At the r2SCAN+rVV10 level, Nd-doped monoclinic HfO2 (P21/c) with Nd on 6.25% of cation sites and charge-compensating vacancies on 1.56% of O sites (fully relaxed, single Hf30Nd2O63 SQS) shows an effective coordination number of Nd of 6.2, an average bond length lav of Nd of 2.314 Å, an effective coordination number of Hf of 6.6, an average bond length lav of Hf of 2.126 Å, an effective coordination number of O of 3.4 and an average bond length lav of O of 2.133 Å. According to r2SCAN+rVV10, neodymium-doped HfO2 in the polar Pca2_1 phase, Nd on 12.5% of cation sites with compensating V_O on 3.12% of O sites (fully relaxed, single Hf28Nd4O62 SQS) (remark: the polar phase is strongly distorted) has an effective coordination number of Nd of 7.2, an average bond length lav of Nd of 2.383 Å, an effective coordination number of Hf of 6.5, an average bond length lav of Hf of 2.129 Å, an effective coordination number of O of 3.3 and an average bond length lav of O of 2.145 Å.